dissociation of adsorbed SiI<sub>3</sub>OC(CH<sub>3</sub>)(CHC(CH<sub>3</sub>)(O)) into adsorbed SiI<sub>2</sub>OC(CH<sub>3</sub>)(CHC(CH<sub>3</sub>)(O)) and an adsorbed I atom on the Co/Si-terminated (110) surface of CoSi<sub>2</sub> / rev-vdW-DF2 (remark: the saddle has no imaginary mode on a rigid slab) / Si-I distance in the transition state (breaking bond) 2.85 Å / net Bader charge on the adsorbate in the transition state -1.88 e / zero-point correction to the forward barrier -0.03 eV
the reaction SiI3OCH(CH2N(CH3)2)(CH3)* → SiI2OCH(CH2N(CH3)2)(CH3)* + I* on Ni/Si-terminated NiSi(010) (axes b < a < c) / rev-vdW-DF2 (remark: it probably has a faster way to split) / Si-I distance in the transition state (breaking bond) 2.76 Å / magnitude of the transition state's imaginary frequency (rigid slab) 40 cm-1 / net Bader charge on the adsorbate in the transition state -0.35 e / zero-point correction to the forward barrier -0.02 eV